Computed values

Formula	Space group	Case	Theory	Volume [Å³ per atom]
NiAl₇	Cmmm, no. 65	-3% strain applied along the [100] axis	PBE	15.4